According to r2SCAN with spin–orbit coupling, free holes in orthorhombic Ba₂SiN₂ (Cmce) (remark: The undoped crystal's own electrons and holes change the coefficient by 10 μV/K or more up to 10²⁰ per cm³ at 300 K, up to 10²⁰ at 600 K and up to 10²¹ at 900 K, and the second set's often at heavier doping and lower temperature too. Those values, of which some even have their sign reversed, hang on the overlap, and on giving electrons and holes the same relaxation time. r2SCAN can close a real gap) has a S at carrier concentration 1e+18 cm⁻³ and T = 900 K of -9 uV/K, a S at carrier concentration 1e+19 cm⁻³ and T = 900 K of -8 uV/K, a S at carrier concentration 1e+20 cm⁻³ and T = 900 K of 6 uV/K and a S at carrier concentration 1e+21 cm⁻³ and T = 900 K of 34 uV/K.